Simulation summary

TbTl3 (Pm-3m) was studied in LDA+U (remark: not the ground state; doubtful: the cells may be in different spin or electronic states, so their differences needn't come from the stated change), where its density of states within about 0.2 eV of the Fermi level equals 1.983 states/eV per atom, its spin polarisation near the Fermi level equals -78.77 % and its largest spin moment on one atom equals 5.838 μB. Cl_Br in rhombohedral Be1 Br3 Cs1 (R3m, no. 160) (substitution level 1/27) was studied in DFT (PBEsol), where its substitution energy equals -0.42 eV. Within r2SCAN+SOC, a neutral Au vacancy (site 3 of 3) in Ca6Au5Cu (Cmmm) (36-atom cell, from the pure elements) (remark: doubtful: it includes the strain energy of another functional's geometry) is found to have a formation energy of 1.38 eV. Within PET-OMat-S (machine-learned potential), the tetragonal Al3 Co2 Mn1(110) surface (P4/mmm, no. 123) (8.0 Å thick) is found to have a surface energy of 1.97 J/m2.